crystal & symmetry & system & method & work function [eV] \\
\hline
trigonal Na2 Se2 Zr1 (0001) surface & P$\bar{3}$m1 & - & r2SCAN+rVV10 & 3.26 \\
hexagonal Al19 Pt8 Y3 (10$\bar{1}$1) surface & P6$_{3}$/mmc & - & r²SCAN & 3.97 \\
TaInAl2 & I4/mmm & (111) surface & r²SCAN & 4.28 \\
orthorhombic Co4 Ga3 Ta1 (010) surface & Pmmn & - & r²SCAN & 4.69 \\
ScZr2Ni2 & R-3 & (11-20) surface, no spin & r²SCAN & 3.34 \\
rhombohedral N4 Ti1 V1 Zr2 (01$\bar{1}$5) surface & R$\bar{3}$m & - & r²SCAN & 2.76 \\
W5N6 & P63/mcm & (11-21) surface & r2SCAN+rVV10 & 4.79 \\
CoCuAl2 & Cmme & (111) surface, no spin & r²SCAN & 4.35 \\